{"compound": "Ga5P3As2", "space_group": "R3m, no. 160", "system": "uniaxial strain ∥ [1-100]: -3%", "method": "vdW-DF2", "CBM effective mass [m_0]": 0.06}
{"compound": "PbBaS2", "space_group": "R-3m, no. 166", "system": "uniaxial strain ∥ [11-20]: -1%", "method": "DFT-PBEsol", "CBM effective mass [m_0]": 0.26}
{"compound": "WS2", "system": "sheet, -0.5% biaxial strain in its plane", "method": "GFN1-xTB (tight binding)", "CBM effective mass [m_0]": 0.40}
{"compound": "SnPbCs2Br6", "space_group": "Fm-3m, no. 225", "system": "uniaxial strain ∥ [001]: +0.8%", "method": "DFT (LDA)", "remark": "doubtful: the result may have an error that comes from the set-up or the analysis", "CBM effective mass [m_0]": 0.12}
{"compound": "Sn2CaSrO6", "space_group": "P4/mmm, no. 123", "method": "PBE+rVV10L", "CBM effective mass [m_0]": 0.21}
{"compound": "In2Zn2MgO6", "space_group": "R3m, no. 160", "system": "+0.8% biaxial strain parallel to (0001)", "method": "DFT-PBEsol", "CBM effective mass [m_0]": 0.18}
{"compound": "Ti2CaSrO6", "space_group": "Cmcm, no. 63", "method": "DFT-PBEsol", "remark": "doubtful: differences from other cells or methods may come from unequal k-meshes, smearings or other settings", "CBM effective mass [m_0]": 0.67}
{"compound": "Ag3I2Br", "space_group": "P-6m2, no. 187", "method": "DFT-PBE", "CBM effective mass [m_0]": 0.15}
{"compound": "AlGaInP3", "space_group": "Cm, no. 8", "system": "uniaxial ε_[010] = +1%, ε_⊥ = 0", "method": "PBE+D3(BJ)", "remark": "doubtful", "CBM effective mass [m_0]": 0.37}
{"compound": "ZnTe", "space_group": "F-43m", "method": "rSCAN", "CBM effective mass [m_0]": 0.11, "experiment": "electron mass = 0.12 m_e (weighted average over directions)"}
{"compound": "zinc-blende cadmium monosulfide", "method": "DFT-PBEsol", "CBM effective mass [m_0]": 0.11, "experiment": "CdS (P63mc): electron mass = 0.204 m_e"}
{"compound": "Ge3Si3N8", "space_group": "Pm, no. 6", "system": "-2% biaxial strain parallel to (001)", "method": "DFT-PBEsol", "CBM effective mass [m_0]": 0.43}
{"compound": "Al6ZnSiN8", "space_group": "Pm, no. 6", "method": "DFT-PBEsol", "CBM effective mass [m_0]": 0.33}
{"compound": "zirconium(IV) oxide", "space_group": "P42/nmc, no. 137", "system": "under an applied pressure of 5 GPa", "method": "DFT-PBE", "CBM effective mass [m_0]": 0.79}
{"compound": "Nb2Pd3S8", "space_group": "Pbam, no. 55", "system": "same cell size and shape as Pd3Nb2Se8", "method": "BLYP", "remark": "doubtful: a control may not isolate what it is meant to, or may not be quite as described", "CBM effective mass [m_0]": 0.82}
{"compound": "MgSrO2", "space_group": "Pnma, no. 62", "method": "DFT-PBE", "CBM effective mass [m_0]": 0.36}
{"compound": "Sn5S8Se2", "space_group": "P3m1, no. 156", "method": "DFT (LDA)", "CBM effective mass [m_0]": 0.33}
{"compound": "Ga2AlPAs2", "space_group": "P3m1", "system": "-1.5% biaxial strain in the (11-20) plane", "method": "DFT-PBEsol", "CBM effective mass [m_0]": 0.35}
{"compound": "Al2Ga5InN8", "space_group": "I-4m2, no. 119", "system": "+0.5% biaxial strain parallel to (001)", "method": "GLLB-SC", "CBM effective mass [m_0]": 0.20}
{"compound": "AlInS3", "space_group": "R3c, no. 161", "method": "DFT-PBE", "CBM effective mass [m_0]": 0.13}
{"compound": "Al3Y2Sc3N8", "space_group": "Cm, no. 8", "system": "-2.4% biaxial strain parallel to (010)", "method": "GLLB-SC", "CBM effective mass [m_0]": 0.48}
{"compound": "cubic boron antimonide", "method": "DFT-r2SCAN", "remark": "doubtful: the k-points may have missed a band edge, or a crossing of bands", "CBM effective mass [m_0]": 0.33}
{"compound": "Zn6Cd2SeS5Te2", "space_group": "Cmm2, no. 35", "system": "+1% biaxial strain parallel to (001)", "method": "DFT-PBE", "CBM effective mass [m_0]": 0.11}
{"compound": "TiZr3O8", "space_group": "Amm2, no. 38", "system": "uniaxial strain ∥ [100]: -1%", "method": "DFT-PBE", "remark": "doubtful", "CBM effective mass [m_0]": 2.48}